{"compound": "[Ti(C7H5O2)(OH)3(H2O)2](aq)", "system": "distorted octahedral, singlet, ligand bound by 1 carboxyl O; ligand, in any protonation state: benzoate", "method": "ωB97M-V/SMD//B3LYP-D4 with no outer waters", "Ti IAO atomic charge [e]": 1.48, "intrinsic atomic orbital charge on the benzoate ligand [e]": -0.57, "mean IAO fragment charge per hydroxido ligand [e]": -0.37, "average intrinsic atomic orbital (IAO) charge per coordinated water molecule [e]": 0.11, "highest IAO charge on any H atom [e]": 0.429}
{"compound": "aqueous [TiO(C3H2O4)(OH)2]²⁻", "system": "distorted square pyramidal, singlet, ligand bound by 2 carboxyl O; ligand, in any protonation state: malonate", "method": "ωB97M-V/SMD//B3LYP-D4 with no outer waters", "Ti IAO atomic charge [e]": 1.38, "intrinsic atomic orbital charge on the malonate ligand [e]": -1.48, "mean IAO fragment charge per hydroxido ligand [e]": -0.54, "IAO atomic charge of the oxido ligand [e]": -0.82, "highest IAO charge on any H atom [e]": 0.381}
{"compound": "[Ti(C5H8NO2)(OH)3(H2O)](aq)", "system": "distorted octahedral, singlet, ligand bound by 1 amine N and 1 carboxyl O; ligand, in any protonation state: L-prolinate", "method": "ωB97M-V/SMD//B3LYP-D4 with no outer waters", "Ti IAO atomic charge [e]": 1.46, "intrinsic atomic orbital charge on the L-prolinate ligand [e]": -0.44, "mean IAO fragment charge per hydroxido ligand [e]": -0.39, "q_IAO(H2O ligand) [e]": 0.13, "highest IAO charge on any H atom [e]": 0.431}
{"compound": "aqueous [TiO(OH)3]⁻", "system": "tetrahedral, singlet", "method": "ωB97M-V/SMD//B3LYP-D4 with no outer waters", "Ti IAO atomic charge [e]": 1.40, "IAO atomic charge of the oxido ligand [e]": -0.86, "mean IAO fragment charge per hydroxido ligand [e]": -0.51, "highest IAO charge on any H atom [e]": 0.395}
{"compound": "aqueous [TiO(C2H2O4)(H2O)4]²⁺", "system": "distorted octahedral, singlet, ligand bound by 1 carboxyl O, protonated at carboxyl O ×2; ligand, in any protonation state: oxalate", "method": "ωB97M-V/SMD//B3LYP-D4 with no outer waters", "Ti IAO atomic charge [e]": 1.45, "intrinsic atomic orbital charge on the oxalate ligand [e]": 0.18, "average intrinsic atomic orbital (IAO) charge per coordinated water molecule [e]": 0.22, "IAO atomic charge of the oxido ligand [e]": -0.52, "highest IAO charge on any H atom [e]": 0.457}
{"compound": "aqueous [Ti(C4H5O4)(OH)3(H2O)]", "system": "distorted octahedral, singlet, ligand bound by 2 carboxyl O, protonated at carboxyl O; ligand, in any protonation state: succinate", "method": "ωB97M-V/SMD//B3LYP-D4 with no outer waters", "Ti IAO atomic charge [e]": 1.49, "intrinsic atomic orbital charge on the succinate ligand [e]": -0.49, "mean IAO fragment charge per hydroxido ligand [e]": -0.37, "q_IAO(H2O ligand) [e]": 0.11, "highest IAO charge on any H atom [e]": 0.440}
{"compound": "[Ti(C6H5O)(OH)3(H2O)](aq)", "system": "distorted trigonal bipyramidal, singlet, ligand bound by 1 phenolic O; ligand, in any protonation state: phenolate", "method": "ωB97M-V/SMD//B3LYP-D4 with no outer waters", "Ti IAO atomic charge [e]": 1.51, "intrinsic atomic orbital charge on the phenolate ligand [e]": -0.45, "mean IAO fragment charge per hydroxido ligand [e]": -0.40, "q_IAO(H2O ligand) [e]": 0.13, "highest IAO charge on any H atom [e]": 0.430}
{"compound": "[TiCl2(H2O)4]+ in aqueous media", "system": "octahedral, doublet", "method": "ωB97M-V/SMD//B3LYP-D4 with no outer waters", "Ti IAO atomic charge [e]": 1.26, "IAO atomic charge averaged over the Cl ligands [e]": -0.53, "average intrinsic atomic orbital (IAO) charge per coordinated water molecule [e]": 0.20, "highest IAO charge on any H atom [e]": 0.445, "Ti spin population": 0.98}
{"compound": "aqueous [TiO(H3SiO4)2(H2O)3]", "system": "distorted octahedral, singlet, ligand bound by 2 O, protonated at O ×6; ligand, in any protonation state: silicate", "method": "ωB97M-V/SMD//B3LYP-D4 with no outer waters", "Ti IAO atomic charge [e]": 1.39, "average H3SiO4 ligand charge (IAO) [e]": -0.53, "average intrinsic atomic orbital (IAO) charge per coordinated water molecule [e]": 0.13, "IAO atomic charge of the oxido ligand [e]": -0.70, "highest IAO charge on any H atom [e]": 0.442}
{"compound": "TiO2Cl(OH)²⁻ ion in water solution", "system": "tetrahedral, singlet", "method": "ωB97M-V/SMD//B3LYP-D4 with no outer waters", "Ti IAO atomic charge [e]": 1.21, "chlorine ligand partial charge from intrinsic atomic orbital analysis [e]": -0.63, "q_IAO(OH ligand) [e]": -0.56, "mean IAO partial charge per oxo oxygen [e]": -1.01, "highest IAO charge on any H atom [e]": 0.384}
{"compound": "aqueous [Ti(C8H5O4)(OH)3(H2O)2]", "system": "distorted octahedral, singlet, ligand bound by 1 carboxyl O, protonated at carboxyl O; ligand, in any protonation state: phthalate", "method": "ωB97M-V/SMD//B3LYP-D4 with no outer waters", "Ti IAO atomic charge [e]": 1.49, "intrinsic atomic orbital charge on the phthalate ligand [e]": -0.59, "average intrinsic atomic orbital (IAO) charge per coordinated water molecule [e]": 0.13, "mean IAO fragment charge per hydroxido ligand [e]": -0.38, "highest IAO charge on any H atom [e]": 0.432}
{"compound": "[TiO(NO3)(OH)(H2O)3](aq)", "system": "distorted octahedral, singlet, ligand bound by 1 O; ligand, in any protonation state: nitrate", "method": "ωB97M-V/SMD//B3LYP-D4 with no outer waters", "Ti IAO atomic charge [e]": 1.39, "IAO charge on the NO3 ligand [e]": -0.75, "average intrinsic atomic orbital (IAO) charge per coordinated water molecule [e]": 0.15, "IAO atomic charge of the oxido ligand [e]": -0.67, "q_IAO(OH ligand) [e]": -0.42, "highest IAO charge on any H atom [e]": 0.447}
{"compound": "aqueous [Ti(NH2O)(OH)(H2O)4]²⁺", "system": "distorted pentagonal bipyramidal, singlet, ligand bound by 1 O on N and 1 amine N; ligand, in any protonation state: hydroxylamine", "method": "ωB97M-V/SMD//B3LYP-D4 with no outer waters", "Ti IAO atomic charge [e]": 1.46, "IAO charge on the NH2O ligand [e]": -0.05, "average intrinsic atomic orbital (IAO) charge per coordinated water molecule [e]": 0.21, "q_IAO(OH ligand) [e]": -0.26, "highest IAO charge on any H atom [e]": 0.448}
{"compound": "aqueous-phase [Ti(SO4)(H2O)5]2+", "system": "pentagonal bipyramidal, singlet, ligand bound by 2 sulfuryl O; ligand, in any protonation state: sulfate", "method": "ωB97M-V/SMD//B3LYP-D4 with no outer waters", "Ti IAO atomic charge [e]": 1.60, "IAO charge on the SO4 ligand [e]": -1.03, "average intrinsic atomic orbital (IAO) charge per coordinated water molecule [e]": 0.29, "highest IAO charge on any H atom [e]": 0.469}
{"compound": "aqueous-phase [TiF2(H2O)4]2+", "system": "octahedral, singlet", "method": "ωB97M-V/SMD//B3LYP-D4 with no outer waters", "Ti IAO atomic charge [e]": 1.70, "IAO atomic charge averaged over the F ligands [e]": -0.40, "average intrinsic atomic orbital (IAO) charge per coordinated water molecule [e]": 0.27, "highest IAO charge on any H atom [e]": 0.469}